DFT results

| crystal | case | theory | remark | result |
|---|---|---|---|---|
| amorphous InGaZnO4 | O atom (neighbours Ga at 1.87 Å (which has 4 O), Ga at 1.92 Å (4 O), In at 2.11 Å (5 O); 2.56 Å from the defect) at an O vacancy (charge +2; the missing O was bonded to 2 In and 2 Ga; nearest metals Ga at 2.2 Å, In at 2.3 Å, Ga at 2.3 Å, In at 2.7 Å and Zn at 3.0 Å) | r²SCAN with half a core hole | such values missed their lab check; a learned potential made the glass; includes a lasting rearrangement of the glass | ΔE_onset (O K-edge XAS, relative to the same atom without the defect) -0.46 eV; change in oxygen K-edge X-ray absorption centroid energy from that of the same atom without the defect -0.13 eV |
| amorphous 2:2:1 indium-gallium-zinc oxide | O atom (of a hydroxyl; neighbours Ga at 1.82 Å (which has 4 O), In at 2.13 Å (6 O); H at 1.010 Å; 1.01 Å from the defect) at interstitial H (charge +1; as a hydroxyl; nearest metals Ga at 2.3 Å, Ga at 2.3 Å, Zn at 2.4 Å, Zn at 2.5 Å and In at 2.6 Å) | LAK with a full core hole on r²SCAN geometries | such values missed their lab check; a learned potential made the glass; includes a lasting rearrangement of the glass | ΔE_onset (O K-edge XAS, relative to the same atom without the defect) 1.11 eV; change in oxygen K-edge X-ray absorption centroid energy from that of the same atom without the defect 1.16 eV |
| amorphous 5:1:3 indium-gallium-zinc oxide | O atom (of a hydroxyl; neighbours In at 2.18 Å (which has 6 O), In at 2.20 Å (5 O), Zn at 2.33 Å (5 O); H at 0.983 Å; 0.98 Å from the defect) at interstitial H (charge +1; as a hydroxyl; nearest metals In at 2.5 Å, In at 2.7 Å, Zn at 2.8 Å, In at 2.9 Å and In at 3.0 Å) | r²SCAN with a full core hole | such values missed their lab check; a learned potential made the glass | ΔE_onset (O K-edge XAS, relative to the same atom without the defect) 1.85 eV; change in oxygen K-edge X-ray absorption centroid energy from that of the same atom without the defect 0.94 eV |
| amorphous 1:3:2 indium-gallium-zinc oxide | O atom (neighbours Ga at 1.80 Å (which has 4 O), Ga at 1.83 Å (4 O), Ga at 2.34 Å (5 O); 2.99 Å from the defect) at an O vacancy (charge +2; the missing O was bonded to 1 Ga and 2 Zn; nearest metals Zn at 2.4 Å, Zn at 2.6 Å, Ga at 2.8 Å, Ga at 3.4 Å and Ga at 3.4 Å) | r²SCAN with half a core hole | such values missed their lab check; a learned potential made the glass | ΔE_onset (O K-edge XAS, relative to the same atom without the defect) -1.20 eV; change in oxygen K-edge X-ray absorption centroid energy from that of the same atom without the defect -0.17 eV |
| amorphous InGaO_x (In/Ga = 3/1) | hydroxyl's O at interstitial H (charge +1) | r²SCAN with a full core hole | such values missed their lab check; a learned potential made the glass; some sites aren't minima in HSE06; some sites include a lasting rearrangement of the glass | O K-edge XAS onset shift vs. the same atom without the defect (mean of 16 sites) 1.97 eV; edge-onset shift ΔE in the O K-edge absorption spectrum versus the same atom in the defect-free host, lowest of 16 sites 1.18 eV; shift in the O K-edge onset energy relative to the same atom in the defect-free structure, highest value among 16 sites 2.36 eV; 1σ scatter of the energy shift of the O K-edge XAS onset over 16 sites 0.27 eV; O K-edge XAS onset shift vs. the same atom without the defect (mean of the 4 sites with 2 In and 1 Ga nearest neighbors) 1.96 eV; shift of the onset of the O K-edge absorption (relative to the same atom without the defect, mean over the 9 sites where it's bonded to 3 In) 1.96 eV |
| amorphous 1:1:2 indium-gallium-zinc oxide | O atom (neighbours Zn at 1.92 Å (which has 4 O), Zn at 1.97 Å (6 O), In at 2.12 Å (5 O), Ga at 2.17 Å (6 O); 2.95 Å from the defect) at an O vacancy (charge 0; the missing O was bonded to 1 In, 1 Ga and 2 Zn; nearest metals Zn at 1.8 Å, Ga at 2.1 Å, In at 2.5 Å, Zn at 2.6 Å and Zn at 2.9 Å) | r²SCAN with half a core hole | such values missed their lab check; a learned potential made the glass | ΔE_onset (O K-edge XAS, relative to the same atom without the defect) -0.91 eV; change in oxygen K-edge X-ray absorption centroid energy from that of the same atom without the defect -0.06 eV |
| amorphous Ga2O3 | O atom (neighbours Ga at 1.87 Å (which has 3 O), Ga at 1.87 Å (4 O), Ga at 1.94 Å (5 O); 2.42 Å from the defect) at an O vacancy (charge 0; the missing O was bonded to 3 Ga; nearest metals Ga at 1.3 Å, Ga at 1.7 Å, Ga at 3.0 Å, Ga at 3.2 Å and Ga at 3.3 Å) | r²SCAN with half a core hole | such values missed their lab check; a learned potential made the glass; includes a lasting rearrangement of the glass | ΔE_onset (O K-edge XAS, relative to the same atom without the defect) -0.19 eV; change in oxygen K-edge X-ray absorption centroid energy from that of the same atom without the defect -0.38 eV |
| amorphous 2:1:1 indium-gallium-zinc oxide | O atom (of a hydroxyl; neighbours Ga at 1.89 Å (which has 4 O), Zn at 2.04 Å (5 O); H at 1.005 Å; 1.0 Å from the defect) at interstitial H (charge +1; as a hydroxyl; nearest metals Zn at 2.3 Å, Ga at 2.4 Å, Zn at 2.9 Å, Zn at 3.0 Å and In at 3.0 Å) | LAK with a full core hole on r²SCAN geometries | such values missed their lab check; a learned potential made the glass; the structure isn't a minimum in HSE06 | ΔE_onset (O K-edge XAS, relative to the same atom without the defect) 1.55 eV; change in oxygen K-edge X-ray absorption centroid energy from that of the same atom without the defect 1.17 eV |
| amorphous 4:2:3 indium-gallium-zinc oxide | O atom (neighbours In at 2.08 Å (which has 4 O), In at 2.09 Å (5 O), In at 2.21 Å (6 O); 2.28 Å from the defect) at an O vacancy (charge +2; the missing O was bonded to 4 In; nearest metals In at 2.3 Å, In at 2.3 Å, In at 2.6 Å, In at 2.6 Å and In at 3.3 Å) | r²SCAN with a full core hole | such values missed their lab check; a learned potential made the glass | ΔE_onset (O K-edge XAS, relative to the same atom without the defect) 0.07 eV; change in oxygen K-edge X-ray absorption centroid energy from that of the same atom without the defect -0.04 eV |
| amorphous In-Ga-Zn oxide (In:Ga:Zn = 2:1:2) | O atom (of a hydroxyl; neighbours Ga at 1.88 Å (which has 4 O), Zn at 2.03 Å (4 O), Zn at 2.14 Å (6 O); H at 1.020 Å; 1.02 Å from the defect) at interstitial H (charge +1; as a hydroxyl; nearest metals Ga at 2.3 Å, Ga at 2.3 Å, Zn at 2.7 Å, In at 2.8 Å and Zn at 3.0 Å) | r²SCAN with a full core hole | such values missed their lab check; a learned potential made the glass | ΔE_onset (O K-edge XAS, relative to the same atom without the defect) 1.19 eV; change in oxygen K-edge X-ray absorption centroid energy from that of the same atom without the defect 1.20 eV |
| amorphous In2O3 | O atom (neighbours In at 2.08 Å (which has 4 O), In at 2.19 Å (4 O), In at 2.24 Å (5 O), In at 2.29 Å (7 O); 2.55 Å from the defect) at an O vacancy (charge 0; the missing O was bonded to 3 In; nearest metals In at 1.8 Å, In at 1.8 Å, In at 2.5 Å, In at 3.4 Å and In at 3.7 Å) | r²SCAN with a full core hole | such values missed their lab check; a learned potential made the glass | ΔE_onset (O K-edge XAS, relative to the same atom without the defect) -0.65 eV; change in oxygen K-edge X-ray absorption centroid energy from that of the same atom without the defect -0.16 eV |
| amorphous 10:1:1 indium-gallium-zinc oxide | O atom (of a hydroxyl; neighbours In at 2.24 Å (which has 5 O), In at 2.29 Å (6 O), In at 2.34 Å (6 O); H at 0.974 Å; 0.97 Å from the defect) at interstitial H (charge +1; as a hydroxyl; nearest metals In at 2.6 Å, In at 2.7 Å, In at 2.8 Å, Ga at 3.0 Å and In at 3.2 Å) | r²SCAN with half a core hole | such values missed their lab check; a learned potential made the glass | ΔE_onset (O K-edge XAS, relative to the same atom without the defect) 2.59 eV; change in oxygen K-edge X-ray absorption centroid energy from that of the same atom without the defect 1.42 eV |